First-principles data

We ran HSE03 on the (112̄0) surface of rhombohedral ordered Ga₀.₂Al₀.₈P (R3m, #160) (3.9 Å thin film) and found that its computed smallest direct gap is 2.832 eV.